Computed values

Q: What does r2SCAN+rVV10 give for Hg2As3Cl (space group C2/c)?
A: The E_form is -0.28 eV/atom.

Q: What does r²SCAN give for LuPt2B (space group P6222)?
A: The E_form is -1.08 eV/atom.

Task: estimate the r2SCAN+rVV10 result for NaAgPb2Cl6 (space group R3).
Answer: E_form -1.38 eV/atom

Q: What does r2SCAN+rVV10 give for Cs2KBiBr6 (space group P21/c)?
A: The E_form is -1.59 eV/atom.

Task: estimate the r2SCAN+rVV10 result for K5LaTe8 (space group I-4).
Answer: E_form -1.05 eV/atom

Q: What does r²SCAN give for TbPd2P2 (space group P4/nmm)?
A: The E_form is -0.97 eV/atom.

Task: estimate the r2SCAN+rVV10 result for Cd3PI3 (space group P-3m1).
Answer: E_form -0.46 eV/atom

Task: estimate the r2SCAN+rVV10 result for BaCuBr3 (space group Cc).
Answer: E_form -1.62 eV/atom